Computed values

## CSi5 in P-6m2, uniaxially strained by -2% along [1-100]
HSEsol results
electronic density of states near the Fermi level (within about 0.4 eV): 0.078 states/eV per atom
strain energy: 3.809 meV/atom
tension-positive uniaxial stress: -3.437 GPa

## As4CoMn in P2/m
PBEsol results
electronic density of states near the Fermi level (within about 0.4 eV): 0.445 states/eV per atom
spin polarization around the Fermi energy: -39.00 %
highest Γ-point phonon frequency of the simulation cell: 348.2 cm-1
maximum local spin moment: 0.599 μ_B

## As5Bi2SbTi4 in Pm
BEEF-vdW results
electronic density of states near the Fermi level (within about 0.4 eV): 0.404 states/eV per atom
mixing enthalpy with respect to Fmm2 Ti2BiSb3 and Fmm2 Ti2BiAs3: 5.371 meV/atom

## Co3MnNi3Pt3W2 in P-1
PBEsol results
remark: doubtful: it relaxed to a cell whose proportions differ from the given one's by over 8%
electronic density of states near the Fermi level (within about 0.4 eV): 0.813 states/eV per atom
spin polarization around the Fermi energy: 5.33 %
polycrystalline shear modulus in the Voigt-Reuss-Hill approximation: 130.4 GPa
E_VRH: 336.1 GPa
highest Γ-point phonon frequency of the simulation cell: 271.9 cm-1
maximum local spin moment: 3.576 μ_B

## Co2Gd2Ge5Si in Amm2
HISS results
electronic density of states near the Fermi level (within about 0.4 eV): 0.223 states/eV per atom
spin polarization around the Fermi energy: 0.18 %
maximum local spin moment: 7.096 μ_B
mixing enthalpy with respect to I4mm GdCoSi3 and I4mm GdCoGe3: 12.61 meV/atom

## La6SSb3Se2 in C2/m
r2SCAN+D3(BJ) results
electronic density of states near the Fermi level (within about 0.4 eV): 0.441 states/eV per atom
mixing enthalpy with respect to P4/mmm La2SbSe and P4/mmm La2SbS: -0.952 meV/atom

## CaPdNiP2 in F222
HSE06 results
electronic density of states near the Fermi level (within about 0.4 eV): 0.316 states/eV per atom

## Ir2RhTa3Zr6 in Cmmm, +0.75% isotropic strain within the (100) plane
r2SCAN results
electronic density of states near the Fermi level (within about 0.4 eV): 0.834 states/eV per atom
strain energy: 1.529 meV/atom
half-trace of the in-plane stress tensor (compression negative): 1.730 GPa